- amorphous In-Ga-Zn-O (In:Ga:Zn = 2:1:1), O atom (neighbours In at 2.17 Å (which has 5 O), In at 2.22 Å (6 O), In at 2.27 Å (6 O), In at 2.28 Å (6 O); 4.55 Å from the defect) at an O vacancy holding one H (charge 0; as H on metal; the missing O was bonded to 1 In, 1 Ga and 1 Zn; nearest metals Zn at 2.0 Å, Ga at 2.2 Å, In at 2.2 Å, Ga at 3.0 Å and Zn at 3.5 Å): DFT-r2SCAN (remark: not checked against measurements; a learned potential made the glass; the structure isn't a minimum in HSE06; it may ionize in a larger cell; this form is never the stable one in HSE06) ¹⁷O isotropic hyperfine coupling constant -29.6 MHz, ¹⁷O hyperfine principal value (smallest in magnitude) -23.3 MHz, intermediate-magnitude ¹⁷O A-tensor principal component -23.5 MHz, oxygen-17 principal hyperfine parameter A of largest magnitude -42.0 MHz
- dissociation step Mo(NH2)F3(ad) → MoF3(ad) + NH2(ad) on β-Mo2N(001) with mixed Mo/N termination: r2SCAN+rVV10//rev-vdW-DF2 (remark: this method puts whole depositions too far uphill; may include the slab's own magnetism) reaction energy with each species adsorbed separately 0.95 eV
- reaction Ti(N(CH3)2)2* → Ti(CH3NCH2)(N(CH3)2)* + H* on Al-terminated Al3Ti(110): rev-vdW-DF2 (remark: the barrier may be too low, as DFT didn't follow the whole path) d(C–H) at the transition state for the bond being cleaved 1.57 angstrom, imaginary frequency of the transition state (magnitude, rigid slab) 974 1/cm, q_Bader(ads) at the TS -0.85 e, zero-point energy correction to the forward activation energy -0.13 eV
- near-interfacial V_O in model 2 of an amorphous SiO2/InGaZnO4 bilayer, both layers amorphous, 1.8 Å into the amorphous SiO2 from interface 1, total charge 0, reaction: Si-Si + a free H atom → Si• + H-Si, or a bridge of H: RPBE + transition-state theory with a kT/h prefactor (remark: one path at one site in one model; may include a change elsewhere in the stack; not checked against measurements) decadic logarithm of the ZPVE-corrected rate constant of the reverse reaction in s⁻¹ at 125 °C -11.8, decadic logarithm of the ZPVE-corrected rate constant of the reverse reaction in s⁻¹ at 400 °C -1.5
- bare (110)-oriented molybdenum surface, Cl atom (bonded to Si, and to Mo of the surface) of intact adsorbed SiMe3Cl, adsorption density 0.89 nm⁻²: r2SCAN+rVV10 (remark: at best metastable, as a reacted form is lower) Cl-Si bond distance 2.14 angstrom, r(Cl_ads–Mo_surf) 2.65 angstrom, vertical offset Δz from the highest non-H atom of the pre-adsorption surface 2.7 angstrom
- (0001) face of beta-Si3N4 carrying 6.0 OH and 6.0 NH groups per square nanometer, etch step (*N)2(*NH)SiF + HF(g) + HF(g) → (*N)(*NH)SiF2 + *NH + HF(g) (HF breaking the Si-N back bond (to *N), with a second HF as the proton's relay), computational cell spanning 1.50 nm² in the surface plane: HSE06-D3(BJ)//r2SCAN+rVV10 (remark: r2SCAN+rVV10 missed its lab check on barriers; the surface is metastable, as it has a lower form) E_act (adsorbed reactants → TS) 1.16 eV, transition-state energy relative to the separated reactants 0.32 eV, reverse activation barrier with respect to the adsorbed final state 0.47 eV
- hydroxylated α-Al2O3(0001) with 15.3 bridge-bonded OH per nm², in which 0.7 OH per nm² have been substituted by Cl, simulation cell with a 1.37 nm² cross-section parallel to the surface: HSE06//r2SCAN+rVV10 energy of the slab's highest occupied electronic state, with the vacuum level at zero -6.88 eV, E_LUMO − E_vac of the slab -0.79 eV
- cubic Sc2O3, nitrogen–vacancy complex (N_O–V_O), charge -1, atom: O with 4 Sc at 2.06 to 2.17 Å, 2.8 Å from the defect: r2SCAN ΔSCF (remark: such values missed their lab check) ΔBE(O 1s) vs. defect-free bulk -0.39 eV, initial-state term of ΔEB(O 1s) (defective minus perfect crystal) -0.33 eV, final-state relaxation contribution to the O 1s BE shift from the perfect-lattice value -0.06 eV
- a-SiO2 (4.1 OH/nm²), (cyclopentadienyl)tris(dimethylamido)hafnium adsorbed on a full inhibitor layer of bis(dimethylamino)dimethylsilane (bound by SiMe2(NMe2)2 + H* → SiC4H12N* + C2H7N; 2.1 per nm²), 10 Pa gas pressure, 1.45 nm² cell: transition-state theory on HSE06-D3(BJ)//r2SCAN+rVV10 (remark: not checked against measurements; one patch of a glass that a learned potential made; the slab has a lower form; with estimated vibrations) log10 of the fractional coverage of physisorbed or chemisorbed intact molecules in equilibrium with the gas at 250 °C, not counting reactions -7.9
- single silver atom on the (111) face of platinum: r2SCAN+rVV10 (remark: this method missed its lab check on metal adatoms; the program warned about an electronic state) E_ads (vs. isolated atom, negative = bound) -3.063 eV
- Co (0001), bare, bis(ethylcyclopentadienyl)ruthenium adsorbed on a full inhibitor layer of acetic acid (bound by AcOH → C2H3O2* + ½ H2; 6.8 per nm²), cell footprint 1.47 nm²: optB88-vdW//r2SCAN+rVV10 (remark: not checked against measurements) molecular adsorption energy, E(surface + molecule) − E(surface) − E(molecule) -0.79 eV
- the aqueous cleavage of the Si-H bond of Si(OSiH3)2(SiH3)-H (a cluster model of silicon's native oxide) by HF2⁻, 3 further explicit waters, etchant at 1 mol/L, associative path: ωB97M-V/C-PCM//B3LYP-D4 (remark: this method missed its lab check; a lower path may exist) effective activation Gibbs energy at 25 °C (maximum rise above the lowest preceding minimum, reactants included) 104.9 kJ mol⁻¹, log10 of the Eyring rate constant per bond (s⁻¹) at 25 °C and 1 M etchant -5.6
- the gas-phase dissociative electron attachment e⁻ + TaF5(CO) → TaF4(CO) + F⁻: ωB97M-V//ωB97X-D3(BJ) (remark: not checked against measurements) thermochemical threshold at 0 K 2.64 eV
- fluorine incorporated in place of oxygen in an amorphous oxide of In, Ga and Zn in the atomic ratio 1:3:6, original site bonds O–Ga 1.83 Å, O–Zn 2.04 Å, O–In 2.13 Å, EF = E_CBM, chemical potentials from ½F2 and ½O2: DD-PBE0 (remark: a learned potential made the glass; not checked against measurements; one site in one model) defect formation energy E^f[X^q] for q = +1 -0.14 eV, defect formation energy E^f[X^q] for q = -1 -0.10 eV
- polar orthorhombic (Pca21) HfO2 with Gd on 3.12% of the cation sites and Nb on 3.12% of the cation sites, stress-free, one quasi-random Hf30GdNbO64 cell: DFT-PBEsol (remark: not checked against measurements) average ion-clamped dielectric constant ε∞ 5.19
- amorphous In-Ga oxide (In:Ga = 1:1), O atom (bonded to 1 In and 2 Ga; 3.25 Å from the defect) at interstitial H (charge +1; as a hydroxyl; nearest metals Ga at 2.5 Å, Ga at 2.7 Å, In at 2.7 Å, In at 2.7 Å and Ga at 2.8 Å): DFT-r2SCAN (remark: not checked against measurements; a learned potential made the glass; without the cell's charged background, about 0.2 eV higher per unit of positive charge; with the core hole its sign may differ) initial-state O 1s core-level binding energy shift relative to the O average in the defect-free film 0.20 eV, O 1s binding energy shift in the initial-state approximation, relative to the same atom without the defect 0.11 eV